DFT results

Crystal & Symmetry & System & Theory & Result \\
\hline
AlCdPt2In2 & P-4m2, tetragonal & - & PBEsol & ΔHf -0.49 eV per atom \\
Ta8AlGaGe2 & P422, tetragonal & (001) biaxial strain, ε = +1.2% & r2SCAN & cell parameter a 6.346 Å; unit-cell parameter c 5.080 Å; crystal density 13.71 g/cm^3; avg. NN distance rNN 2.644 Å; minimum first-shell distance around Ta 2.696 Å; first-shell Ta bond distance (max.) 3.389 Å \\
LaScCS & R3m, rhombohedral & at the lattice parameters of YScCS & r2SCAN & avg. NN distance rNN 2.463 Å; average of the 6 shortest interatomic distances from the La site 2.709 Å \\
VWO2 & R-3m, rhombohedral & - & r2SCAN & average volume per atom 10.6 Å³ per atom \\